Simulation summary

## gaseous SiI, name: iodosilylidyne radical
binary-encounter-Bethe (BEB) theory on G0W0 levels//ωB97X-D3(BJ) results
remark: not checked against measurements
Maxwellian electron-impact ionization rate coefficient at T$_{e}$ = 2 eV: 9.3e-16 m³/s
Maxwellian electron-impact ionization rate coefficient at T$_{e}$ = 3 eV: 5.3e-15 m³/s
Maxwellian electron-impact ionization rate coefficient at T$_{e}$ = 5 eV: 2.6e-14 m³/s
Maxwellian electron-impact ionization rate coefficient at T$_{e}$ = 10 eV: 9.9e-14 m³/s

## gaseous HOCl, name: hypochlorous acid
binary-encounter-Bethe (BEB) theory on G0W0 levels//ωB97X-D3(BJ) results
remark: not checked against measurements
Maxwellian electron-impact ionization rate coefficient at T$_{e}$ = 2 eV: 7.6e-17 m³/s
Maxwellian electron-impact ionization rate coefficient at T$_{e}$ = 3 eV: 7.5e-16 m³/s
Maxwellian electron-impact ionization rate coefficient at T$_{e}$ = 5 eV: 5.7e-15 m³/s
Maxwellian electron-impact ionization rate coefficient at T$_{e}$ = 10 eV: 3.3e-14 m³/s

## gaseous Mo(NtBu)(NMe2)2, name: (tert-butylimido)bis(dimethylamido)molybdenum
binary-encounter-Bethe (BEB) theory on G0W0 levels//ωB97X-D3(BJ) results
remark: not checked against measurements; a ground state's spin is unsure
Maxwellian electron-impact ionization rate coefficient at T$_{e}$ = 2 eV: 3.1e-15 m³/s
Maxwellian electron-impact ionization rate coefficient at T$_{e}$ = 3 eV: 1.5e-14 m³/s
Maxwellian electron-impact ionization rate coefficient at T$_{e}$ = 5 eV: 7e-14 m³/s
Maxwellian electron-impact ionization rate coefficient at T$_{e}$ = 10 eV: 3e-13 m³/s

## gaseous Ti(OMe)4(AsH3), name: (arsine)tetramethoxotitanium
binary-encounter-Bethe (BEB) theory on Hartree-Fock orbitals with an ωB97M-V threshold results
remark: not checked against measurements
Maxwellian electron-impact ionization rate coefficient at T$_{e}$ = 2 eV: 4.3e-16 m³/s
Maxwellian electron-impact ionization rate coefficient at T$_{e}$ = 3 eV: 3.8e-15 m³/s
Maxwellian electron-impact ionization rate coefficient at T$_{e}$ = 5 eV: 2.7e-14 m³/s
Maxwellian electron-impact ionization rate coefficient at T$_{e}$ = 10 eV: 1.5e-13 m³/s

## gaseous NbO(OH)2, name: dihydroxooxoniobium
binary-encounter-Bethe (BEB) theory on G0W0 levels//ωB97X-D3(BJ) results
remark: not checked against measurements
Maxwellian electron-impact ionization rate coefficient at T$_{e}$ = 2 eV: 3.3e-16 m³/s
Maxwellian electron-impact ionization rate coefficient at T$_{e}$ = 3 eV: 2.3e-15 m³/s
Maxwellian electron-impact ionization rate coefficient at T$_{e}$ = 5 eV: 1.4e-14 m³/s
Maxwellian electron-impact ionization rate coefficient at T$_{e}$ = 10 eV: 7.1e-14 m³/s

## gaseous InMe2(GeH3), name: (germyl)dimethylindium
binary-encounter-Bethe (BEB) theory on G0W0 levels//ωB97X-D3(BJ) results
remark: not checked against measurements
Maxwellian electron-impact ionization rate coefficient at T$_{e}$ = 2 eV: 6.2e-16 m³/s
Maxwellian electron-impact ionization rate coefficient at T$_{e}$ = 3 eV: 4.5e-15 m³/s
Maxwellian electron-impact ionization rate coefficient at T$_{e}$ = 5 eV: 2.7e-14 m³/s
Maxwellian electron-impact ionization rate coefficient at T$_{e}$ = 10 eV: 1.3e-13 m³/s

## gaseous Sn(Me-amd)2, name: bis(N,N'-dimethylacetamidinato)tin
binary-encounter-Bethe (BEB) theory on Hartree-Fock orbitals with an ωB97M-V threshold results
remark: not checked against measurements
Maxwellian electron-impact ionization rate coefficient at T$_{e}$ = 2 eV: 1.9e-15 m³/s
Maxwellian electron-impact ionization rate coefficient at T$_{e}$ = 3 eV: 1e-14 m³/s
Maxwellian electron-impact ionization rate coefficient at T$_{e}$ = 5 eV: 5.2e-14 m³/s
Maxwellian electron-impact ionization rate coefficient at T$_{e}$ = 10 eV: 2.4e-13 m³/s

## gaseous AuS, name: gold monosulfide
binary-encounter-Bethe (BEB) theory on G0W0 levels//ωB97X-D3(BJ) results
remark: not checked against measurements
Maxwellian electron-impact ionization rate coefficient at T$_{e}$ = 2 eV: 4.9e-16 m³/s
Maxwellian electron-impact ionization rate coefficient at T$_{e}$ = 3 eV: 3.5e-15 m³/s
Maxwellian electron-impact ionization rate coefficient at T$_{e}$ = 5 eV: 1.9e-14 m³/s
Maxwellian electron-impact ionization rate coefficient at T$_{e}$ = 10 eV: 8.7e-14 m³/s

## gaseous AlMe(NMe2), name: (dimethylamido)(methyl)aluminium
binary-encounter-Bethe (BEB) theory on G0W0 levels//ωB97X-D3(BJ) results
remark: not checked against measurements
Maxwellian electron-impact ionization rate coefficient at T$_{e}$ = 2 eV: 8.8e-16 m³/s
Maxwellian electron-impact ionization rate coefficient at T$_{e}$ = 3 eV: 5.2e-15 m³/s
Maxwellian electron-impact ionization rate coefficient at T$_{e}$ = 5 eV: 2.7e-14 m³/s
Maxwellian electron-impact ionization rate coefficient at T$_{e}$ = 10 eV: 1.2e-13 m³/s

## gaseous WHEt5, name: pentaethylhydridotungsten
binary-encounter-Bethe (BEB) theory on Hartree-Fock orbitals with an ωB97M-V threshold results
remark: not checked against measurements
Maxwellian electron-impact ionization rate coefficient at T$_{e}$ = 2 eV: 8.3e-16 m³/s
Maxwellian electron-impact ionization rate coefficient at T$_{e}$ = 3 eV: 6.6e-15 m³/s
Maxwellian electron-impact ionization rate coefficient at T$_{e}$ = 5 eV: 4.4e-14 m³/s
Maxwellian electron-impact ionization rate coefficient at T$_{e}$ = 10 eV: 2.3e-13 m³/s

## gaseous ZnMeF, name: fluoro(methyl)zinc
binary-encounter-Bethe (BEB) theory on G0W0 levels//ωB97X-D3(BJ) results
remark: not checked against measurements
Maxwellian electron-impact ionization rate coefficient at T$_{e}$ = 2 eV: 7.8e-17 m³/s
Maxwellian electron-impact ionization rate coefficient at T$_{e}$ = 3 eV: 8.4e-16 m³/s
Maxwellian electron-impact ionization rate coefficient at T$_{e}$ = 5 eV: 6.8e-15 m³/s
Maxwellian electron-impact ionization rate coefficient at T$_{e}$ = 10 eV: 4.1e-14 m³/s

## gaseous TiHF2, name: difluorohydridotitanium
binary-encounter-Bethe (BEB) theory on G0W0 levels//ωB97X-D3(BJ) results
remark: not checked against measurements
Maxwellian electron-impact ionization rate coefficient at T$_{e}$ = 2 eV: 1e-16 m³/s
Maxwellian electron-impact ionization rate coefficient at T$_{e}$ = 3 eV: 8.9e-16 m³/s
Maxwellian electron-impact ionization rate coefficient at T$_{e}$ = 5 eV: 6.4e-15 m³/s
Maxwellian electron-impact ionization rate coefficient at T$_{e}$ = 10 eV: 3.6e-14 m³/s

## gaseous Ta(NtBu)(NH2)3, name: triamido(tert-butylimido)tantalum
binary-encounter-Bethe (BEB) theory on G0W0 levels//ωB97X-D3(BJ) results
remark: not checked against measurements
Maxwellian electron-impact ionization rate coefficient at T$_{e}$ = 2 eV: 1.1e-15 m³/s
Maxwellian electron-impact ionization rate coefficient at T$_{e}$ = 3 eV: 7.6e-15 m³/s
Maxwellian electron-impact ionization rate coefficient at T$_{e}$ = 5 eV: 4.4e-14 m³/s
Maxwellian electron-impact ionization rate coefficient at T$_{e}$ = 10 eV: 2.1e-13 m³/s